First-principles data

According to r2SCAN, the 197Au nuclear gamma resonance (NGR) spectrum of CeAuAl3 (I4mm) has an Au Mössbauer ΔE<sub>Q</sub> of -0.13 mm/s, a main component V<sub>zz</sub> of the EFG tensor at Au of -1.18 ×10²¹ V/m² and a quadrupole asymmetry parameter for gold of 0.13.

At the r2SCAN level, tetragonal Sn<sub>3</sub>AuNi<sub>4</sub>La<sub>2</sub> (P-4m2, tetragonal) shows a main component V<sub>zz</sub> of the EFG tensor at Au of 15.6 ×10²¹ V/m² and a quadrupole asymmetry parameter for gold of 0.00.

According to r2SCAN+rVV10, orthorhombic Al<sub>2</sub>AuCuTe<sub>4</sub> (Pmn2<sub>1</sub>, orthorhombic) has a main component V<sub>zz</sub> of the EFG tensor at Au of -8.13 ×10²¹ V/m² and a quadrupole asymmetry parameter for gold of 0.70.

According to r2SCAN+rVV10, CuC4N2H4Cl2 (C2/m) (at 300 K) has a median group velocity of heat-carrying phonons along the direction of lowest thermal conductivity of 1.6 km/s and a median lifetime of the phonons responsible for heat conduction along the hardest heat-flow direction of 5.6 ps.

According to r2SCAN, the 197Au Mössbauer parameters of tetragonal InAu<sub>2</sub>Lu<sub>2</sub> (P4/mbm, tetragonal) has an Au Mössbauer ΔE<sub>Q</sub> of 2.02 mm/s, a main component V<sub>zz</sub> of the EFG tensor at Au of 16.6 ×10²¹ V/m² and a quadrupole asymmetry parameter for gold of 0.98.

According to r2SCAN + SOC, tetragonal Fe<sub>6</sub>Ge<sub>2</sub>C (P4/mmm, tetragonal) has a MAE density of 0.16 MJ/m³, a magnetic anisotropy energy (MAE) of 0.017 meV per magnetic atom, a magnetocrystalline anisotropy field μ₀H_A of 0.61 T, a magnetic hardness parameter κ of 0.68 and a theoretical (BH)_max of 84 kJ/m³.

At the r2SCAN level, the 197Au Mössbauer parameters of orthorhombic AuSc<sub>2</sub> (Pnma, orthorhombic) shows an Au Mössbauer ΔE<sub>Q</sub> of 2.71 mm/s, a main component V<sub>zz</sub> of the EFG tensor at Au of 23.8 ×10²¹ V/m² and a quadrupole asymmetry parameter for gold of 0.66.

At the r2SCAN + SOC level, Ca2GdBiO6 (R3) shows a MAE density of 0.011 MJ/m³ and a magnetic anisotropy energy (MAE) of 0.010 meV per magnetic atom.